Computed values

RaCd₂As₂ in P6₃/mmc by HSE06 hybrid DFT -> net spin moment 0.0 Bohr magnetons per atom
MnFeGe in Pnma by r2SCAN meta-GGA -> theoretical density 7.62 g/cm³, cohesive energy 4.08 eV/atom, DOS at EF 0.309 per eV per atom
Heusler Ni₂NbAl (111), ISPIN = 1 by r2SCAN meta-GGA -> surface energy per unit area 2.2 J/m2
Ir2MnGe in I4/mmm by r2SCAN meta-GGA -> net spin moment 0.0 Bohr magnetons per atom
BaInO₂Cl in P4mm by r2SCAN meta-GGA -> net spin moment 0.0 Bohr magnetons per atom
KCu₄S₄ in Imm2 by r2SCAN meta-GGA -> volume 18 A^3/atom
ilmenite-type CuVO₃ in R-3 by r2SCAN meta-GGA -> theoretical density 5.47 g/cm³, ΔE vs. competing phases -7 meV per atom, cohesive energy 5.33 eV/atom
Ce₂Cr₄Al₃C₃ in C2/m by r2SCAN meta-GGA -> B0 119 GPa
CaB₂C₄ in Amm2 by r2SCAN meta-GGA -> volume 11 A^3/atom
Mg₉Ni₄Al₂O₁₆ in P4/mmm by GGA-PBEsol -> volume 9 A^3/atom
Na₄P₂O₇ in P1 by r2SCAN meta-GGA -> net spin moment 0.0 Bohr magnetons per atom
KNaO in P4/nmm by HSE06 hybrid DFT -> calculated electronic band gap 3.8 eV